First-principles data

At the r2SCAN ΔSCF level, interstitial Ru in alpha-Al2O3 (R-3c) (charge -2, atom: Ru with 4 O at 2.03 to 2.62 Å and 5 Al at 2.18 to 2.62 Å, part of the defect) (remark: such values missed their lab check, which had only other elements) shows a Ru 3d binding energy minus that of ruthenium substituting for aluminum in charge state -1 of -3.62 eV, a Ru 3d initial-state CLS vs. Ru_Al (q = -1) of -2.77 eV and a final-state component of the Ru 3d CLS (vs. Ru_Al with q = -1) of -0.85 eV.